First-principles data

Q: What does LC-ωPBE-D3(BJ)/SMD//B3LYP-D4 give for the aqueous oxidation of the Si-H bond of Si-H at a corner of a ten-atom cage cut from silicon and capped with H, as on a (111) face (a cluster model of silicon) by ClO⁻ (3 additional H2O treated explicitly, etchant at 1 mol dm⁻³, oxidation in one elementary step as an alternative to the lowest route found) (remark: this method missed its lab check; only the oxidant's O transfer was searched, and its Cl transfer may be much faster)?
A: The largest free energy barrier at 25 °C measured from the reactants or any preceding minimum is 131.6 kJ mol⁻¹.

Q: What does ωB97M-V/C-PCM//B3LYP-D4 give for the Ge–Ge bond-breaking reaction of NH4⁺/HF2⁻ with Ge(GeH3)2(OH)-GeH3, a cluster model for germanium, in water (associative mechanism, not the lowest pathway located, 3 additional explicit waters, preformed etchant complex at 1 mol/L) (remark: this method missed its lab check; rough, as a constrained structure stands in for a saddle; ωB97M-V's barriers for Ge and SiGe are far above those from measured etch rates)?
A: The largest free energy barrier at 25 °C measured from the reactants or any preceding minimum is 148.1 kJ mol⁻¹.

Task: estimate the ωB97M-V/C-PCM//B3LYP-D4 result for the aqueous cleavage of the Si-N bond of Si(OPO(OH)2)(OH)2-NHSiH3 (a cluster model of nitride in phosphoric acid) by H3PO4 with H3O⁺ (associative mechanism, not the lowest pathway located, 3 additional explicit waters, preformed etchant complex at 1 mol/L) (remark: this method missed its lab check; ωB97M-V's Si-N barriers are far below those from measured etch rates).
Answer: largest free energy barrier at 25 °C measured from the reactants or any preceding minimum 35.7 kJ mol⁻¹

Q: What does LC-ωPBE-D3(BJ)/SMD//B3LYP-D4 give for the HF2⁻-induced splitting of the Sn–O bond in a water-solvated tin silicate cluster (SnF3-OSi(OH)3) (extra explicit waters: 3, etchant: 1 M, path: new group binds to the metal first) (remark: this method missed its lab check; the metal has fewer neighbors than in many solids, so may react far more easily than its film; the metal may hold too few waters; ωB97M-V's barriers on metals are below measured ones; forms with a further bridge, which can be much lower, were left out)?
A: The largest free energy barrier at 25 °C measured from the reactants or any preceding minimum is 58.4 kJ mol⁻¹ and the log10 of the per-bond transition state theory rate in s⁻¹ at 25 °C in 1 M etchant is 2.6.

Q: What does LC-ωPBE-D3(BJ)/SMD//B3LYP-D4 give for rupture of the silicon–oxygen bond of the low-k organosilicate model compound Si(CH3)(OH)2-OSiH3 by the HF2⁻ anion in an aqueous medium (2 additional explicit water molecules, 1 M etchant, associative mechanism) (remark: this method missed its lab check)?
A: The largest free energy barrier at 25 °C measured from the reactants or any preceding minimum is 61.9 kJ mol⁻¹ and the log10 of the per-bond transition state theory rate in s⁻¹ at 25 °C in 1 M etchant is 2.0.

Task: estimate the ωB97M-V/C-PCM//B3LYP-D4 result for the cleavage of the Si–O bond by H3PO4 in water for the Si(OSiH3)F2-OSiH3 cluster model of SiO2 (1 additional explicit water molecule(s), etchant 1 mol/L, associative pathway) (remark: this method missed its lab check).
Answer: largest free energy barrier at 25 °C measured from the reactants or any preceding minimum 57.0 kJ mol⁻¹ and log10 of the per-bond transition state theory rate in s⁻¹ at 25 °C in 1 M etchant 2.8

Task: estimate the ωB97M-V/C-PCM//B3LYP-D4 result for the aqueous cleavage of the Si-Ge bond of Si(OH)-Ge at a corner of a ten-atom cage cut from silicon and capped with H, as on a (111) face, with Si elsewhere (a cluster model of SiGe) by F⁻ (3 additional explicit water molecules, 1 M etchant, associative mechanism) (remark: this method missed its lab check; ωB97M-V's barriers for Ge and SiGe are far above those from measured etch rates).
Answer: largest free energy barrier at 25 °C measured from the reactants or any preceding minimum 46.2 kJ mol⁻¹ and log10 of the per-bond transition state theory rate in s⁻¹ at 25 °C in 1 M etchant 4.7

Q: What does LC-ωPBE-D3(BJ)/SMD//B3LYP-D4 give for the aqueous cleavage of the Si-N bond of Si(OSi(OH)3)(OH)2-NHSiH3 (a cluster model of nitride with silica on it) by H2F3⁻ (3 additional explicit water molecules, 1 M etchant, associative mechanism) (remark: this method missed its lab check; ωB97M-V's Si-N barriers are far below those from measured etch rates)?
A: The largest free energy barrier at 25 °C measured from the reactants or any preceding minimum is 41.7 kJ mol⁻¹ and the log10 of the per-bond transition state theory rate in s⁻¹ at 25 °C in 1 M etchant is 5.5.